Crystal  Symmetry  Case  measured  Method  Result
hcp Ag(0001)  -  t_film = 7.1 Å  Ag (Fm-3m): mean surface energy = 1.14 J/m² (crystal-vapour)  EAM (force field)  surface formation energy 0.6 J/m^2
Ca4AsSbO  I4mm  (100) surface, 11.4 Å film  -  DFT-PBEsol  surface formation energy 0.9 J/m^2
L12 Ni3Fe(111)  -  t_film = 6.0 Å  -  DFT (LDA)  work function Φ 5.5 eV
rhombohedral ordered Sc0.5Al0.5N  R3m  neutral Al self-interstitial, calculated in a cell of 28 atoms  -  SCAN  calculated largest spacing between adjacent energy levels near the Fermi level 2.358 eV; calculated energy separation between the highest filled and lowest empty states 0.017 eV